DFT results

When the band of the O-H stretch of hydrogen-bonded OH bonded to Hf (one mode per cell) at the reacting site before the step O-Hf(C5H5)(NMe2)(OH)* + H2O → O-Hf(C5H5)(OH)2* + HNMe2 (earlier: HfCp(NMe2)3 binds at O-H and loses NMe2 as HNMe2, then H2O replaces the grafted group's NMe2 with OH, releasing HNMe2) on α-cristobalite SiO2(101) with 4.9 single silanols per nm² (1.6 nm² cell) is calculated with GGA-PBEsol (remark: not checked against measurements; rough, from few k-points), the infrared intensity (per cell, summed over both in-plane directions) is 1200 km/mol.